cubic Li3Au [Fm-3m, #225], (111) slab, Li-terminated, with Li and Au beneath and, on the other side, Li-terminated, with Au beneath; r²SCAN; mean surface energy γ 0.64 J m-2; mean surface stress (fxx + fyy)/2 (tension positive) 0.6 N/m
ullmannite-type BiIrSe, Se vacancy, growth conditions most conducive to defect formation; r2SCAN with HSE06 band edges (remark: further charges may be stable); E_form at the VBM (q = 0) 2.63 eV
rhombohedral ScSb3Te6 [R-3m, #166], F substitutional on Te, at (0.5, 0, 0), Wyckoff 9e, for the growth condition that minimizes the defect's E_f; r2SCAN+rVV10 with HSE06 band edges; midgap formation energy 1.81 eV
orthorhombic BaMgRhIn3 [Pmma, #51], neutral Ba vacancy, Ba-rich conditions; r²SCAN; formation enthalpy 2.94 eV
monoclinic AgSnO(AsO4) [C2/c, #15], Al substitutional on Sn; r2SCAN with HSE06 band edges (remark: further charges may be stable); zero-phonon line (ZPL) for electron capture at q = 0 1.03 eV; reorganisation energy λ for electron capture by a centre of charge 0 0.77 eV; average vibrational quantum for electron capture by a centre of charge 0 56 meV; Huang–Rhys factor (lower bound) for electron capture in the 0 charge state 13.7; classical barrier for nonradiative electron capture in the 0 charge state 0.02 eV
GaP, complex formed by an O substitutional on P and a P vacancy; HSE (remark: the host may rearrange around O_P–v_P(0); O_P–v_P can rearrange into a lower defect); defect magnetic moment μ in the q = 0 state 0 μ_B
WS2 [P63/mmc], Se migration by the vacancy mechanism, bulk 2H, on S's site, paired with a vacancy of S, charge 0; HSE (remark: At the highest saddle the closed shell isn't the lowest electronic state; If the spin changes on the way, to 2 unpaired electrons, the barrier in r2SCAN could be as low as 3.18 eV; If the spin changes on the way, to 2 unpaired electrons, the barrier in HSE06 could be as low as 3.23 eV); migration barrier in the (0 0 1) plane 3.47 eV; highest transition-state energy among solute hops 3.08 eV
orthorhombic AuTe2Cl [Cmcm, #63]; r2SCAN+rVV10; E_exfol 41.8 meV Å⁻²; exfoliation energy E_exf 186 meV/atom; monolayer density of states at the Fermi level 0.07 per eV per atom; monolayer band overlap 0.12 eV; single-layer work function Φ 4.77 eV
Ca8AsP3I4 [R-3m], I on As's site, in the growth that favours it most; r2SCAN+rVV10 with HSE06 band edges (remark: further charges may be stable); midgap formation energy -0.51 eV
monoclinic K2Ca6Si4O15 [P2/c, #13], Si vacancy, Wyckoff site 4g, x = 0.22, y = 0.21, z = 0.24; r2SCAN with HSE06 band edges; number of unpaired electrons per defect of charge +1 1; number of unpaired electrons per defect of charge 0 0.00; number of unpaired electrons per defect of charge -1 1; number of unpaired electrons per defect of charge -2 0.00; number of unpaired electrons per defect of charge -3 1; number of unpaired electrons per defect of charge -4 0.00
orthorhombic CaLaIr2Ga [Imm2, #44], (001) slab, La-terminated, with Ir2Ga beneath; r²SCAN; E_vac − EF 1.99 eV
orthorhombic TlAlSiO4 [Pnma, #62], Tl vacancy; DD-RSH-CAM (remark: further charges may be stable); (−/0) CTL above the VBM 1.59 eV; (−/0) CTL below the CBM 4.72 eV
monoclinic Gd3CI3 [P21/m, #11], (100) slab, terminated by 2 I, with Gd beneath, from the bulk band edges; HSE; ionization energy 3.20 eV
orthorhombic CaO2 [Pna21, #33], (100) slab, O-terminated, with Ca beneath, from the bulk band edges; r²SCAN; EA 0.86 eV
RbDyS2 [R-3m], Mg on Dy's site; r2SCAN+rVV10 with HSE06 band edges; zero-phonon line (ZPL) for electron capture at q = 0 2.57 eV; reorganisation energy λ for electron capture by a centre of charge 0 0.82 eV; average vibrational quantum for electron capture by a centre of charge 0 25 meV; Huang–Rhys factor (lower bound) for electron capture in the 0 charge state 32.2; classical barrier for nonradiative electron capture in the 0 charge state 0.94 eV; emission maximum assuming radiative electron capture by a center of charge 0 1.76 eV
trigonal Y2AlF9 [P-3m1, #164], (0001) slab, terminated by half a plane of F, with Al beneath, from the bulk band edges; HSE; EA 3.23 eV